Calculations on VFeIrNi in Pmmm (-0.5% equibiaxial strain in (001)) with HLE17 (remark: doubtful) yield a DOS near EF (about ±0.2 eV) of 0.662 states/eV per atom, an average Fermi velocity of 3.952 10⁵ m/s, a spin polarisation near the Fermi level of -53.10 % and a maximum spin magnetic moment on a single atom of 2.835 μB. Calculations on Au2Al3 in P-3m1 with HSE06 yield a DOS near EF (about ±0.2 eV) of 0.251 states/eV per atom. Calculations on Pb2MnMoO6 in I4/m with vdW-DF-cx yield a DOS near EF (about ±0.2 eV) of 0.268 states/eV per atom and a spin polarisation near the Fermi level of -67.25 %. Calculations on Ni2CuSn4 in R-3m with HSE06 yield a DOS near EF (about ±0.2 eV) of 0.268 states/eV per atom. Calculations on Sc3Au2Ag in P4/mmm with mBEEF yield a DOS near EF (about ±0.2 eV) of 0.611 states/eV per atom. Calculations on Ti2Ag in Cmmm with PBEsol+SOC yield a DOS near EF (about ±0.2 eV) of 1.645 states/eV per atom, a maximum spin magnetic moment on a single atom of 0.381 μB and a magnitude of the largest atomic orbital magnetic moment of 0.004 μB. With r2SCAN, we obtain for Fe3Ir5CoNi in Pm (remark: doubtful: the cells may be in different spin or electronic states, so their differences needn't come from the stated change) a DOS near EF (about ±0.2 eV) of 1.078 states/eV per atom, a spin polarisation near the Fermi level of 16.69 % and a maximum spin magnetic moment on a single atom of 2.860 μB. With HISS, we obtain for Mg3RuPd2InGe2 in Amm2 a DOS near EF (about ±0.2 eV) of 0.328 states/eV per atom. With HSE06, we obtain for MnPt3Ni4 in P4/mmm (under biaxial strain of +1% in the (001) plane, other dimensions fixed) (remark: not the ground state) a DOS near EF (about ±0.2 eV) of 0.377 states/eV per atom, a spin polarisation near the Fermi level of -42.83 % and a maximum spin magnetic moment on a single atom of 3.951 μB. Calculations on Ti2C in P-3m1 with PBEsol yield a DOS near EF (about ±0.2 eV) of 0.757 states/eV per atom and an average Fermi velocity of 2.466 10⁵ m/s. Calculations on Ir5CoAl4 in P4/mmm (at 20 GPa) with OFR2 yield a DOS near EF (about ±0.2 eV) of 0.396 states/eV per atom, a spin polarisation near the Fermi level of -48.64 % and a maximum spin magnetic moment on a single atom of 1.916 μB. Calculations on PdTe2 in P-3m1 with r2SCAN yield a DOS near EF (about ±0.2 eV) of 0.466 states/eV per atom and an average Fermi velocity of 6.253 10⁵ m/s. With HISS, we obtain for Hf4B2GeZn in P-6m2 a DOS near EF (about ±0.2 eV) of 0.357 states/eV per atom. With WC, we obtain for Rh8Au in I4/mmm a DOS near EF (about ±0.2 eV) of 1.571 states/eV per atom. With PBEsol, we obtain for CsCl-type MnPd (+1.2% equibiaxial strain in (001)) (remark: not the ground state) a DOS near EF (about ±0.2 eV) of 0.524 states/eV per atom, an average Fermi velocity of 5.199 10⁵ m/s, a spin polarisation near the Fermi level of -51.77 %, a maximum spin magnetic moment on a single atom of 3.877 μB, a MAE per atom (> 0 for easy axis) of 0.048 meV/atom and a uniaxial magnetocrystalline anisotropy constant Ku (positive for easy axis) of 0.531 MJ/m³. Experimentally, unstrained MnPd (P4/mmm) has an ordered moment of 4.4 μB (for Mn, neutron diffraction). With LDA, we obtain for Mn3Co2 in C2/c a DOS near EF (about ±0.2 eV) of 1.364 states/eV per atom. With r2SCAN+rVV10, we obtain for HfAlIr2 in Fm-3m a DOS near EF (about ±0.2 eV) of 0.865 states/eV per atom and an average Fermi velocity of 3.375 10⁵ m/s. Calculations on La2Pd4Al3Si in P-4m2 (+0.8% equibiaxial strain in (100)) with optB86b-vdW (remark: doubtful) yield a DOS near EF (about ±0.2 eV) of 0.630 states/eV per atom. With GFN1-xTB (tight binding), we obtain for NbS2 in P-6m2 (at 3 GPa) (remark: doubtful: it relaxed to a cell whose proportions differ from the given one's by over 8%) a DOS near EF (about ±0.2 eV) of 0.900 states/eV per atom and an average Fermi velocity of 2.280 10⁵ m/s. Calculations on Sc5SeS4 in Immm with r2SCAN+D3(BJ) yield a DOS near EF (about ±0.2 eV) of 0.529 states/eV per atom. Calculations on Fe4MnPd3 in P4/mmm with HISS yield a DOS near EF (about ±0.2 eV) of 0.314 states/eV per atom, a spin polarisation near the Fermi level of -40.83 % and a maximum spin magnetic moment on a single atom of 3.912 μB. With r2SCAN+SOC, we obtain for Zr2TiGe6 in C222 a DOS near EF (about ±0.2 eV) of 0.412 states/eV per atom. With r2SCAN, we obtain for Ti3NbCu3 in R3m a DOS near EF (about ±0.2 eV) of 1.000 states/eV per atom. With LDA, we obtain for Ag5Cu3 in P2/m a DOS near EF (about ±0.2 eV) of 0.309 states/eV per atom. Calculations on IrPtCuAl6 in P4mm with TASK yield a DOS near EF (about ±0.2 eV) of 0.336 states/eV per atom. Calculations on Mo5Ru3Ni2 in Cm (at 10 GPa) with BEEF-vdW yield a DOS near EF (about ±0.2 eV) of 0.928 states/eV per atom. Calculations on Co3Ga2Sn2 in R-3m with r2SCAN yield a DOS near EF (about ±0.2 eV) of 0.330 states/eV per atom. Calculations on CaFe2C2 in I4/mmm (at 6 GPa) with r2SCAN-L yield a DOS near EF (about ±0.2 eV) of 0.565 states/eV per atom. Calculations on Co4NiCu3 in R-3m (at 2.5 GPa) with PBEsol yield a DOS near EF (about ±0.2 eV) of 1.038 states/eV per atom, a spin polarisation near the Fermi level of -70.58 % and a maximum spin magnetic moment on a single atom of 1.637 μB. Calculations on Ta3ZrW2C3 in P3m1 with PBEsol yield a DOS near EF (about ±0.2 eV) of 0.459 states/eV per atom. With vdW-DF-C09, we obtain for MnFe3Pd in I4mm a DOS near EF (about ±0.2 eV) of 1.182 states/eV per atom, a spin polarisation near the Fermi level of -4.37 % and a maximum spin magnetic moment on a single atom of 3.168 μB. Calculations on Ti2CuAl in P21/m (-2.4% uniaxial strain along [100]) with PBEsol yield a DOS near EF (about ±0.2 eV) of 0.755 states/eV per atom, an E_strained − E_unstrained of 3.046 meV/atom and a σ_uniaxial (tensile > 0) of -2.357 GPa.